Relaxed structures from a DFT study of Mo on B's site in Al7BN8 (Cm)

They can include metastable forms and reference structures, such as a clean host or a free molecule. Learned potentials proposed many of the starting structures, and made any amorphous part.

A periodic cell (Al42B5MoN48, charge +2, net moment 1 μB), relaxed in DD-RSH-CAM with forces of up to 0.18 eV/Å left:
96
Lattice="9.7657 0 0.0055 4.8829 -9.1373 0.0027 -0.0177 0 -10.5579" pbc="T T T"
Al 4.997 -6.08 -10.546
N 12.897 -6.095 -10.54
Al 9.881 -3.059 -10.543
N 8.014 -3.044 -10.542
N 3.117 -0.002 -10.525
Al 5.005 -0.002 -10.546
Al 7.345 -7.591 -9.763
Al 2.464 -1.549 -9.759
N 10.385 -7.585 -9.669
Al 12.256 -7.589 -9.686
Al 2.481 -4.625 -9.655
Al 7.364 -4.514 -9.653
N 5.503 -1.554 -9.672
Al 7.373 -1.551 -9.688
N 5.478 -7.635 -9.632
N 10.368 -4.595 -9.627
N 5.486 -4.544 -9.629
N 10.362 -1.503 -9.629
Al 4.871 -7.556 -7.883
N 8.004 -7.535 -7.94
Al 9.956 -7.549 -7.898
Al 4.949 -4.595 -7.862
Al 9.833 -4.544 -7.859
N 3.127 -1.603 -7.936
Al 5.071 -1.589 -7.9
Al 9.756 -1.582 -7.881
N 12.738 -7.499 -7.803
N 3.035 -4.751 -7.8
N 7.919 -4.388 -7.797
N 7.855 -1.638 -7.806
Mo 7.52 -9.13 -6.986
N 5.543 -6.106 -6.997
N 10.597 -6.06 -6.994
B 12.215 -6.082 -6.987
Al 7.369 -5.971 -6.973
Al 2.486 -3.164 -6.977
N 5.715 -3.078 -6.998
B 7.332 -3.054 -6.989
N 10.425 -3.032 -6.994
N 0.688 0 -7.008
N 5.41 0.001 -6.987
Al 7.336 0 -6.977
N 12.749 -6.096 -5.405
N 7.866 -3.044 -5.408
Al 4.877 -6.092 -5.274
N 8.008 -6.1 -5.26
N 3.124 -3.042 -5.261
Al 9.759 -3.048 -5.272
Al 9.894 -6.081 -5.245
Al 5.01 -3.059 -5.248
Al 0.042 -0.001 -5.19
Al 4.988 -0.001 -5.179
N 7.951 -0.001 -5.247
N 3.02 -0.006 -5.149
Al 2.497 -4.553 -4.363
N 5.5 -4.602 -4.361
Al 7.379 -4.587 -4.361
N 10.382 -4.537 -4.358
N 5.488 -7.595 -4.347
N 10.387 -7.612 -4.333
Al 12.262 -7.627 -4.341
N 5.505 -1.527 -4.336
Al 7.38 -1.513 -4.343
N 10.368 -1.545 -4.345
Al 7.354 -7.496 -4.246
Al 2.469 -1.647 -4.249
Al 4.951 -7.624 -2.556
Al 9.855 -7.592 -2.55
Al 4.964 -4.562 -2.581
Al 9.847 -4.577 -2.578
Al 4.972 -1.548 -2.554
Al 9.834 -1.515 -2.552
N 12.808 -7.745 -2.512
N 7.934 -7.466 -2.471
N 7.928 -4.696 -2.529
N 3.045 -4.444 -2.531
N 3.05 -1.675 -2.474
N 7.925 -1.394 -2.514
N 5.718 -6.089 -1.735
B 7.349 -6.064 -1.711
N 10.441 -6.079 -1.713
Al 12.275 -6.088 -1.703
B 2.466 -3.076 -1.713
N 5.558 -3.06 -1.716
Al 7.392 -3.052 -1.706
N 10.601 -3.05 -1.732
N 0.674 -0.001 -1.715
Al 2.509 -0.002 -1.703
N 5.713 -0.001 -1.739
B 7.345 -0.001 -1.725
N 7.872 -6.053 -0.149
N 2.989 -3.087 -0.15
N 7.877 -0.001 -0.137
Al 9.774 -6.076 -0.012
Al 4.891 -3.063 -0.014
Al 0.002 -0.001 -0.008

A periodic cell (Al42B5MoN48, charge +1, net moment 2 μB), relaxed in DD-RSH-CAM:
96
Lattice="9.7657 0 0.0055 4.8829 -9.1373 0.0027 -0.0177 0 -10.5579" pbc="T T T"
Al 4.998 -6.082 -10.543
N 12.897 -6.094 -10.539
Al 9.881 -3.058 -10.54
N 8.014 -3.045 -10.542
N 3.116 -0.001 -10.512
Al 5.005 -0.001 -10.544
Al 7.352 -7.578 -9.741
N 10.396 -7.585 -9.677
Al 12.261 -7.589 -9.679
Al 2.48 -4.624 -9.651
Al 2.47 -1.561 -9.743
N 5.513 -1.554 -9.68
Al 7.378 -1.551 -9.682
N 5.479 -7.631 -9.633
N 10.366 -4.597 -9.625
N 5.484 -4.543 -9.628
Al 7.363 -4.515 -9.648
N 10.362 -1.508 -9.631
N 8.024 -7.449 -7.962
N 3.141 -1.689 -7.964
Al 4.879 -7.585 -7.869
Al 9.932 -7.535 -7.907
Al 4.942 -4.599 -7.858
Al 9.825 -4.541 -7.855
Al 5.049 -1.604 -7.91
Al 9.762 -1.555 -7.867
N 12.731 -7.5 -7.802
N 3.029 -4.763 -7.798
N 7.913 -4.377 -7.794
N 7.846 -1.639 -7.804
N 5.535 -6.106 -6.997
N 10.599 -6.059 -6.995
B 12.213 -6.086 -6.993
Al 7.365 -5.975 -6.98
Al 2.482 -3.164 -6.984
N 5.716 -3.081 -6.998
B 7.331 -3.051 -6.996
N 10.417 -3.033 -6.995
N 0.637 -0.002 -7.012
Mo 2.703 0.001 -7.025
N 5.373 -0.001 -6.992
Al 7.321 -0.001 -6.973
N 12.752 -6.094 -5.401
N 7.869 -3.044 -5.404
Al 4.879 -6.096 -5.276
N 8.004 -6.101 -5.256
N 3.121 -3.038 -5.26
Al 9.762 -3.044 -5.273
Al 9.89 -6.085 -5.247
Al 5.008 -3.055 -5.25
Al 0.054 -0.001 -5.226
Al 4.955 -0.001 -5.162
N 7.945 -0.001 -5.245
N 3.062 -0.001 -5.08
N 5.498 -4.601 -4.362
Al 7.379 -4.591 -4.365
Al 2.496 -4.547 -4.367
N 10.381 -4.538 -4.359
N 5.48 -7.596 -4.345
N 10.398 -7.606 -4.328
Al 12.265 -7.629 -4.343
Al 7.356 -7.528 -4.259
Al 2.473 -1.611 -4.262
N 5.516 -1.533 -4.332
Al 7.383 -1.511 -4.345
N 10.363 -1.543 -4.343
Al 4.954 -7.627 -2.56
Al 9.853 -7.589 -2.554
Al 4.965 -4.564 -2.584
Al 9.847 -4.575 -2.581
Al 4.97 -1.551 -2.558
Al 9.838 -1.513 -2.557
N 12.809 -7.746 -2.507
N 7.931 -7.458 -2.466
N 7.929 -4.691 -2.531
N 3.046 -4.448 -2.534
N 3.048 -1.681 -2.469
N 7.927 -1.393 -2.509
N 5.716 -6.088 -1.734
B 7.353 -6.069 -1.711
N 10.442 -6.076 -1.713
Al 12.276 -6.088 -1.703
B 2.47 -3.071 -1.714
N 5.559 -3.062 -1.716
Al 7.393 -3.051 -1.705
N 10.599 -3.05 -1.731
N 0.678 0 -1.713
Al 2.512 -0.001 -1.696
N 5.711 0 -1.74
B 7.349 -0.001 -1.722
N 7.871 -6.048 -0.155
N 2.988 -3.092 -0.158
N 7.884 -0.001 -0.135
Al 9.773 -6.078 -0.011
Al 4.89 -3.062 -0.014
Al 0.011 -0.001 -0.003

A periodic cell (Al42B5MoN48, net moment 3 μB), relaxed in DD-RSH-CAM:
96
Lattice="9.7657 0 0.0055 4.8829 -9.1373 0.0027 -0.0177 0 -10.5579" pbc="T T T"
Al 5.005 -6.083 -10.538
N 12.901 -6.092 -10.538
Al 9.883 -3.062 -10.543
N 8.016 -3.05 -10.54
N 3.123 -0.002 -10.521
Al 5.009 0 -10.545
Al 7.368 -7.584 -9.706
N 10.408 -7.588 -9.679
Al 12.268 -7.588 -9.673
Al 2.474 -1.571 -9.748
N 5.531 -1.551 -9.694
Al 7.387 -1.55 -9.683
N 5.483 -7.631 -9.631
Al 2.485 -4.618 -9.648
N 10.367 -4.599 -9.623
N 5.482 -4.539 -9.627
Al 7.364 -4.519 -9.638
N 10.359 -1.514 -9.64
N 3.167 -1.816 -8.054
N 8.053 -7.377 -7.981
Al 4.891 -7.604 -7.858
Al 9.911 -7.534 -7.908
Al 4.942 -4.604 -7.853
Al 5.031 -1.627 -7.93
Al 9.763 -1.557 -7.869
N 12.733 -7.51 -7.8
N 3.031 -4.792 -7.795
Al 9.82 -4.551 -7.849
N 7.909 -4.369 -7.784
N 7.844 -1.644 -7.808
N 5.537 -6.109 -6.995
N 10.608 -6.066 -6.992
B 12.218 -6.097 -6.999
Al 7.376 -5.995 -6.976
Al 2.489 -3.179 -7.007
N 5.722 -3.084 -6.998
B 7.332 -3.054 -7.002
N 10.418 -3.042 -6.998
N 0.602 -0.021 -7.015
Mo 2.721 -0.047 -7.04
N 5.354 -0.016 -6.994
Al 7.314 -0.009 -6.973
N 12.759 -6.091 -5.399
N 7.875 -3.035 -5.4
Al 4.885 -6.092 -5.277
N 3.121 -3.025 -5.27
Al 5.008 -3.044 -5.255
Al 9.769 -3.037 -5.275
Al 4.946 -9.132 -5.235
N 12.827 -9.134 -5.239
N 8.011 -6.081 -5.244
Al 9.893 -6.081 -5.247
Al 9.815 -9.126 -5.146
N 7.964 -9.102 -4.974
N 5.501 -4.591 -4.363
Al 7.383 -4.58 -4.364
Al 2.502 -4.539 -4.376
N 10.389 -4.533 -4.36
N 5.476 -7.587 -4.342
N 10.415 -7.594 -4.326
Al 12.275 -7.623 -4.343
Al 7.362 -7.523 -4.262
Al 2.485 -1.58 -4.265
N 5.524 -1.529 -4.33
Al 7.386 -1.504 -4.345
N 10.366 -1.538 -4.343
Al 4.959 -7.621 -2.56
Al 9.849 -7.58 -2.559
Al 4.967 -4.562 -2.586
Al 9.849 -4.572 -2.584
Al 4.969 -1.548 -2.561
Al 9.844 -1.51 -2.561
N 12.814 -7.744 -2.502
N 7.928 -7.429 -2.453
N 7.933 -4.677 -2.53
N 3.05 -4.453 -2.545
N 3.048 -1.687 -2.466
N 7.932 -1.387 -2.506
N 5.566 -9.134 -1.713
Al 7.402 -9.127 -1.699
N 10.595 -9.132 -1.741
B 12.237 -9.133 -1.719
N 5.715 -6.082 -1.731
B 7.36 -6.071 -1.701
N 10.444 -6.071 -1.711
Al 12.28 -6.086 -1.702
B 2.477 -3.069 -1.719
N 5.561 -3.059 -1.717
Al 7.396 -3.046 -1.703
N 10.598 -3.05 -1.736
N 7.87 -6.046 -0.152
N 2.985 -3.1 -0.186
N 12.777 -9.136 -0.134
Al 9.771 -6.083 -0.006
Al 4.885 -3.057 -0.014
Al 0.022 0 -0.001

A periodic cell (Al42B5MoN48, charge -3), relaxed in DD-RSH-CAM with forces of up to 0.17 eV/Å left:
96
Lattice="9.7657 0 0.0055 4.8829 -9.1373 0.0027 -0.0177 0 -10.5579" pbc="T T T"
N 7.963 -9.128 -10.486
N 7.979 -3.057 -10.524
Al 9.848 -3.045 -10.535
Al 4.971 -0.014 -10.527
Al 7.337 -7.554 -9.715
N 10.398 -7.596 -9.699
Al 12.259 -7.593 -9.729
Al 2.471 -4.616 -9.71
Al 2.447 -1.555 -9.679
N 5.506 -1.557 -9.665
N 5.462 -7.619 -9.642
N 10.348 -4.593 -9.645
N 5.473 -4.545 -9.626
Al 7.353 -4.535 -9.632
Al 7.362 -1.563 -9.634
N 10.334 -1.504 -9.625
N 8.04 -7.298 -8.041
N 3.156 -1.81 -7.998
Al 9.872 -7.55 -7.919
N 12.738 -7.505 -7.88
N 3.008 -4.766 -7.874
Al 4.914 -4.591 -7.852
Al 9.807 -4.555 -7.864
Al 4.988 -1.58 -7.886
Al 4.895 -7.601 -7.85
N 7.895 -4.355 -7.783
N 7.853 -1.651 -7.778
Al 9.784 -1.528 -7.833
B 12.215 -6.097 -7.074
N 5.455 -9.133 -7.009
Mo 7.816 -9.118 -7.003
N 10.331 -9.128 -6.993
Al 12.234 -9.105 -6.954
N 5.513 -6.087 -6.978
N 10.579 -6.066 -7.041
Al 7.346 -5.979 -6.98
Al 2.477 -3.185 -6.984
N 5.712 -3.068 -6.995
N 10.405 -3.054 -6.994
B 7.328 -3.033 -6.993
N 12.718 -6.1 -5.612
N 7.879 -3.035 -5.392
N 8.003 -6.101 -5.252
Al 9.908 -6.102 -5.269
Al 9.776 -3.056 -5.264
Al 4.959 -9.134 -5.249
Al 9.802 -9.125 -5.173
N 12.835 -9.096 -5.204
Al 4.811 -6.097 -5.233
N 3.106 -3.085 -5.236
Al 4.989 -3.044 -5.25
N 3.086 -0.013 -4.914
N 5.507 -4.578 -4.37
Al 7.376 -4.589 -4.361
N 10.387 -4.557 -4.36
N 5.486 -7.605 -4.348
N 10.42 -7.6 -4.33
Al 12.322 -7.502 -4.269
Al 2.549 -4.688 -4.295
N 10.347 -1.553 -4.332
N 5.517 -1.531 -4.33
Al 7.38 -1.482 -4.338
Al 7.353 -7.551 -4.249
Al 2.467 -1.618 -4.248
Al 4.845 -7.569 -2.59
Al 9.874 -7.602 -2.564
Al 4.854 -4.619 -2.611
Al 9.871 -4.566 -2.581
Al 4.931 -1.57 -2.562
Al 9.806 -1.491 -2.553
N 7.939 -4.694 -2.529
N 7.903 -1.468 -2.493
N 12.736 -7.966 -2.398
N 7.938 -7.434 -2.445
N 2.969 -4.235 -2.435
N 3.016 -1.626 -2.436
Al 12.337 -6.091 -1.901
N 5.53 -9.101 -1.717
Al 7.369 -9.099 -1.687
N 5.736 -6.084 -1.721
B 7.36 -6.071 -1.71
N 10.459 -6.079 -1.732
N 5.522 -3.096 -1.72
Al 7.359 -3.092 -1.699
B 2.464 -3.001 -1.687
N 10.546 -3.007 -1.711
B 7.33 -0.072 -1.693
N 5.661 -0.049 -1.716
N 7.878 -6.039 -0.168
N 12.901 -6.09 -0.062
N 2.965 -3.044 -0.133
N 7.873 -0.056 -0.093
Al 14.643 -9.132 0.008
Al 4.995 -6.079 0
Al 9.784 -6.09 -0.031
Al 4.864 -3.053 -0.006

A periodic cell (Al42B5MoN48, charge -4, net moment 5 μB), relaxed in DD-RSH-CAM with forces of up to 0.18 eV/Å left:
96
Lattice="9.7657 0 0.0055 4.8829 -9.1373 0.0027 -0.0177 0 -10.5579" pbc="T T T"
Al 4.877 -9.133 -10.551
N 7.986 -9.127 -10.521
N 7.987 -3.072 -10.522
Al 9.86 -3.05 -10.535
Al 4.983 -0.015 -10.544
Al 7.366 -7.583 -9.68
N 10.411 -7.604 -9.714
Al 12.259 -7.582 -9.741
Al 2.477 -4.604 -9.698
N 5.518 -1.551 -9.676
N 5.468 -7.61 -9.644
Al 7.36 -4.552 -9.619
N 10.35 -4.599 -9.642
N 5.475 -4.541 -9.626
Al 7.362 -1.575 -9.644
Al 2.478 -1.525 -9.644
N 10.341 -1.513 -9.623
N 8.123 -7.24 -8.07
N 3.236 -1.869 -8.025
Al 4.829 -7.551 -7.878
Al 9.916 -7.566 -7.912
N 12.704 -7.462 -7.899
N 3.007 -4.761 -7.862
Al 9.802 -4.571 -7.858
Al 5.026 -1.566 -7.876
Al 9.721 -1.571 -7.858
Al 4.912 -4.575 -7.849
N 7.891 -4.359 -7.77
N 7.825 -1.693 -7.797
B 12.21 -6.083 -7.082
N 5.091 -9.129 -7.019
Mo 7.317 -9.123 -7.028
N 10.423 -9.128 -6.989
Al 12.336 -9.106 -6.951
N 5.518 -6.083 -6.987
N 10.588 -6.06 -7.029
Al 7.368 -6.017 -6.98
Al 2.501 -3.151 -6.983
N 5.72 -3.076 -6.983
N 10.411 -3.056 -7.001
B 7.321 -3.046 -7.006
N 12.729 -6.105 -5.614
N 7.891 -3.03 -5.382
Al 9.918 -6.089 -5.262
Al 9.787 -3.049 -5.266
Al 4.889 -9.133 -5.212
Al 9.846 -9.127 -5.19
Al 4.822 -6.103 -5.237
N 8.021 -6.085 -5.244
N 3.117 -3.104 -5.224
Al 4.994 -3.058 -5.246
N 12.788 -9.091 -5.145
N 3.164 -0.013 -4.874
N 5.498 -7.614 -4.351
N 5.52 -4.588 -4.364
Al 7.389 -4.587 -4.361
N 10.402 -4.546 -4.357
Al 7.384 -7.571 -4.288
N 10.428 -7.586 -4.327
Al 12.317 -7.485 -4.25
Al 2.56 -4.691 -4.29
Al 2.497 -1.596 -4.284
N 5.525 -1.551 -4.325
Al 7.374 -1.495 -4.32
N 10.357 -1.543 -4.334
Al 4.858 -7.567 -2.589
Al 9.865 -7.598 -2.571
Al 4.86 -4.619 -2.607
Al 9.877 -4.569 -2.581
Al 4.925 -1.572 -2.567
Al 9.823 -1.496 -2.55
N 7.934 -7.419 -2.455
N 7.947 -4.686 -2.531
N 7.915 -1.468 -2.481
N 12.749 -7.963 -2.384
N 2.977 -4.234 -2.43
N 3.014 -1.639 -2.445
Al 12.343 -6.085 -1.903
N 5.538 -9.103 -1.718
Al 7.379 -9.098 -1.707
N 5.74 -6.082 -1.726
B 7.367 -6.078 -1.707
N 10.462 -6.08 -1.725
N 5.525 -3.094 -1.715
Al 7.364 -3.095 -1.694
B 2.471 -2.991 -1.683
N 10.549 -3.015 -1.712
B 7.34 -0.076 -1.69
N 5.672 -0.049 -1.729
N 7.872 -6.049 -0.172
N 12.906 -6.078 -0.068
N 2.96 -3.033 -0.133
N 7.889 -0.056 -0.085
Al 5.006 -6.074 -0.005
Al 9.774 -6.099 -0.022
Al 4.857 -3.046 0.002

A periodic cell (Al42B5MoN48, charge -5, net moment 2 μB), relaxed in DD-RSH-CAM with forces of up to 0.16 eV/Å left:
96
Lattice="9.7657 0 0.0055 4.8829 -9.1373 0.0027 -0.0177 0 -10.5579" pbc="T T T"
N 7.984 -3.074 -10.51
Al 4.839 -3.045 -10.548
Al 9.859 -3.049 -10.527
Al 4.976 -0.015 -10.517
N 5.469 -7.62 -9.658
Al 7.359 -7.596 -9.696
N 10.427 -7.604 -9.702
Al 12.275 -7.594 -9.714
Al 2.476 -4.602 -9.69
N 5.528 -1.558 -9.668
Al 7.366 -4.574 -9.605
N 10.346 -4.601 -9.639
N 5.477 -4.548 -9.624
Al 7.376 -1.571 -9.62
Al 2.479 -1.504 -9.637
N 10.345 -1.508 -9.63
N 8.099 -7.032 -8.17
N 3.2 -1.996 -8.06
Al 4.927 -7.601 -7.854
Al 9.834 -7.568 -7.917
N 12.768 -7.512 -7.878
N 3.01 -4.806 -7.858
Al 9.791 -4.588 -7.854
Al 4.959 -1.565 -7.885
Al 4.912 -4.569 -7.847
N 7.888 -4.306 -7.754
N 7.881 -1.643 -7.775
Al 9.813 -1.53 -7.832
Mo 7.874 -9.069 -7.105
B 12.227 -6.115 -7.082
N 5.436 -9.132 -7.017
Al 12.255 -9.105 -6.952
N 5.516 -6.072 -6.975
N 10.6 -6.086 -7.038
Al 7.354 -5.964 -6.968
Al 2.487 -3.209 -6.971
N 5.727 -3.051 -6.99
N 10.409 -3.075 -6.99
B 7.337 -3.013 -7.003
N 5.505 -0.002 -6.994
N 12.729 -6.118 -5.609
N 7.889 -3.017 -5.372
Al 4.99 -9.135 -5.257
Al 9.913 -6.119 -5.278
Al 9.78 -3.064 -5.262
Al 4.992 -3.034 -5.257
Al 9.763 -9.124 -5.201
N 12.858 -9.091 -5.19
Al 4.818 -6.095 -5.236
N 8.015 -6.06 -5.238
N 3.112 -3.127 -5.216
N 3.102 -0.027 -4.785
N 5.496 -7.598 -4.354
N 5.514 -4.57 -4.366
Al 7.383 -4.567 -4.354
N 10.399 -4.568 -4.358
Al 7.375 -7.554 -4.295
N 10.433 -7.608 -4.331
Al 12.328 -7.504 -4.269
Al 2.557 -4.714 -4.281
Al 2.486 -1.628 -4.268
N 10.356 -1.564 -4.333
N 5.528 -1.53 -4.33
Al 7.384 -1.472 -4.338
Al 4.856 -7.566 -2.599
Al 9.864 -7.604 -2.573
Al 4.855 -4.616 -2.608
Al 9.872 -4.575 -2.58
Al 4.928 -1.567 -2.569
Al 9.817 -1.501 -2.557
N 7.932 -7.402 -2.467
N 7.944 -4.671 -2.534
N 7.911 -1.466 -2.487
N 12.747 -7.97 -2.391
N 2.972 -4.244 -2.42
N 3.015 -1.663 -2.44
Al 12.34 -6.095 -1.898
N 5.536 -9.104 -1.734
Al 7.38 -9.1 -1.746
N 5.732 -6.08 -1.729
B 7.37 -6.076 -1.711
N 10.46 -6.086 -1.722
N 5.524 -3.093 -1.713
Al 7.363 -3.089 -1.685
B 2.478 -2.997 -1.674
N 10.539 -3.019 -1.709
B 7.336 -0.077 -1.686
N 5.671 -0.05 -1.716
N 7.87 -6.048 -0.205
N 12.903 -6.085 -0.06
N 2.958 -3.034 -0.138
N 7.892 -0.061 -0.09
N 8.003 -9.127 -0.01
Al 5.004 -6.079 -0.002
Al 9.769 -6.11 -0.013
Al 0.015 0 -0.005

A periodic cell (Al42B5MoN48, charge -1), relaxed in DD-RSH-CAM with forces of up to 0.12 eV/Å left:
96
Lattice="9.7657 0 0.0055 4.8829 -9.1373 0.0027 -0.0177 0 -10.5579" pbc="T T T"
Al 0 -0.006 -10.556
Al 4.992 -6.085 -10.541
N 12.89 -6.093 -10.541
N 8.008 -3.057 -10.544
Al 9.875 -3.066 -10.539
N 3.11 -0.006 -10.515
Al 5.002 -0.006 -10.535
Al 7.348 -7.575 -9.719
N 10.414 -7.596 -9.685
Al 12.269 -7.593 -9.665
Al 2.466 -1.575 -9.723
N 5.532 -1.553 -9.688
Al 7.387 -1.557 -9.668
N 5.47 -7.63 -9.644
Al 2.477 -4.621 -9.643
N 10.359 -4.607 -9.628
N 5.476 -4.543 -9.63
Al 7.36 -4.528 -9.64
N 10.354 -1.52 -9.641
N 8.061 -7.32 -8.043
N 3.179 -1.83 -8.047
Al 9.89 -7.554 -7.907
Al 4.933 -4.59 -7.853
Al 9.816 -4.561 -7.85
Al 5.007 -1.597 -7.91
Al 4.913 -7.621 -7.849
N 12.749 -7.495 -7.805
N 3.023 -4.786 -7.796
N 7.906 -4.364 -7.792
N 7.864 -1.654 -7.808
Al 9.796 -1.53 -7.847
N 5.529 -6.097 -7
N 10.608 -6.075 -6.998
B 12.215 -6.105 -7.009
Al 7.364 -5.988 -7.002
Al 2.482 -3.161 -7.006
N 5.725 -3.076 -7.002
N 10.413 -3.052 -6.998
B 7.334 -3.045 -7.013
N 0.598 -0.007 -7.013
Mo 2.92 -0.007 -7.027
N 5.443 -0.006 -7.004
Al 7.344 -0.006 -6.973
N 12.755 -6.101 -5.396
N 7.873 -3.048 -5.399
Al 4.878 -6.103 -5.283
N 7.995 -6.106 -5.26
Al 9.883 -6.107 -5.261
N 3.112 -3.044 -5.263
Al 5 -3.043 -5.264
Al 9.761 -3.048 -5.28
Al 0.088 -0.006 -5.263
Al 4.894 -0.007 -5.19
N 7.96 -0.006 -5.231
N 3.068 -0.006 -4.921
Al 12.265 -7.641 -4.351
Al 2.489 -4.555 -4.381
N 5.491 -4.597 -4.369
Al 7.372 -4.594 -4.378
N 10.374 -4.553 -4.366
Al 7.383 -1.509 -4.353
N 5.467 -7.591 -4.339
N 10.405 -7.614 -4.335
Al 7.348 -7.549 -4.26
Al 2.465 -1.601 -4.262
N 10.35 -1.559 -4.337
N 5.523 -1.536 -4.338
Al 4.948 -7.63 -2.564
Al 9.842 -7.595 -2.57
Al 4.957 -4.567 -2.591
Al 9.84 -4.583 -2.589
Al 4.96 -1.555 -2.574
Al 9.832 -1.52 -2.562
N 12.803 -7.754 -2.5
N 7.92 -7.442 -2.454
N 7.923 -4.683 -2.541
N 3.04 -4.466 -2.544
N 3.037 -1.708 -2.457
N 7.922 -1.396 -2.503
N 5.704 -6.088 -1.735
B 7.355 -6.077 -1.708
N 10.433 -6.083 -1.715
Al 12.268 -6.097 -1.703
B 2.471 -3.072 -1.712
N 5.549 -3.066 -1.718
Al 7.384 -3.052 -1.705
N 10.587 -3.062 -1.733
N 0.673 -0.006 -1.719
Al 2.511 -0.006 -1.7
N 5.701 -0.006 -1.742
B 7.344 -0.006 -1.717
N 7.863 -6.047 -0.173
N 2.98 -3.103 -0.177
N 7.892 -0.006 -0.136
Al 9.765 -6.098 -0.004
Al 4.882 -3.052 -0.006

A periodic cell (Al42B5MoN48, charge -1, net moment 2 μB), relaxed in DD-RSH-CAM with forces of up to 0.10 eV/Å left:
96
Lattice="9.7657 0 0.0055 4.8829 -9.1373 0.0027 -0.0177 0 -10.5579" pbc="T T T"
Al 5 -6.088 -10.538
N 12.894 -6.093 -10.537
N 8.009 -3.06 -10.541
Al 9.877 -3.071 -10.543
N 3.12 -0.005 -10.53
Al 5.005 -0.006 -10.543
Al 7.362 -7.594 -9.681
N 10.415 -7.598 -9.687
Al 12.271 -7.593 -9.666
Al 2.466 -1.57 -9.745
N 5.537 -1.557 -9.7
Al 7.389 -1.556 -9.68
N 5.475 -7.634 -9.638
Al 2.479 -4.619 -9.643
N 10.359 -4.609 -9.624
N 5.474 -4.543 -9.626
Al 7.36 -4.533 -9.633
N 10.35 -1.525 -9.646
N 3.192 -1.888 -8.089
N 8.071 -7.291 -8.019
Al 4.911 -7.627 -7.851
Al 9.887 -7.54 -7.915
Al 4.932 -4.605 -7.851
Al 5.034 -1.63 -7.929
Al 9.772 -1.548 -7.858
N 12.739 -7.506 -7.801
N 3.023 -4.803 -7.791
Al 9.809 -4.567 -7.848
N 7.9 -4.356 -7.781
N 7.842 -1.649 -7.81
Mo 2.839 -0.111 -7.074
N 5.531 -6.108 -6.996
N 10.612 -6.076 -6.994
B 12.216 -6.107 -7.006
Al 7.37 -5.994 -6.982
Al 2.483 -3.182 -7.004
N 5.725 -3.088 -6.998
B 7.331 -3.053 -7.009
N 10.412 -3.057 -7.003
N 0.576 -0.029 -7.021
N 5.377 -0.013 -7.001
Al 7.323 -0.007 -6.972
N 12.758 -6.098 -5.394
N 7.876 -3.036 -5.398
Al 4.88 -6.098 -5.28
Al 9.889 -6.094 -5.254
N 3.115 -3.038 -5.265
Al 5 -3.043 -5.262
Al 9.767 -3.041 -5.28
Al 0.084 -0.004 -5.261
N 8.006 -6.079 -5.243
Al 4.899 -0.003 -5.162
N 7.95 -0.001 -5.236
N 7.965 -9.1 -4.9
N 5.495 -4.592 -4.365
Al 7.378 -4.58 -4.369
Al 2.495 -4.548 -4.377
N 10.382 -4.543 -4.362
N 5.465 -7.588 -4.341
N 10.413 -7.603 -4.331
Al 12.27 -7.633 -4.347
Al 7.354 -7.527 -4.264
Al 2.478 -1.573 -4.279
N 5.524 -1.536 -4.333
Al 7.385 -1.504 -4.35
N 10.358 -1.549 -4.341
Al 4.953 -7.627 -2.565
Al 9.839 -7.587 -2.569
Al 4.96 -4.567 -2.589
Al 9.841 -4.578 -2.587
Al 4.957 -1.554 -2.57
Al 9.84 -1.516 -2.564
N 12.807 -7.751 -2.499
N 7.926 -4.673 -2.535
N 3.043 -4.466 -2.547
N 3.037 -1.705 -2.466
N 7.926 -1.392 -2.503
N 7.919 -7.421 -2.45
Al 7.399 -9.13 -1.709
N 5.704 -6.085 -1.733
B 7.356 -6.078 -1.698
N 10.435 -6.079 -1.712
Al 12.271 -6.094 -1.7
B 2.473 -3.071 -1.72
N 5.552 -3.064 -1.718
N 10.588 -3.058 -1.737
Al 7.387 -3.049 -1.702
N 0.678 -0.002 -1.72
N 5.706 -0.002 -1.747
B 7.349 -0.002 -1.721
N 7.859 -6.052 -0.161
N 2.976 -3.105 -0.192
N 7.896 -0.004 -0.138
Al 9.758 -6.097 -0.003
Al 4.876 -3.058 -0.011
Al 0.023 -0.005 0
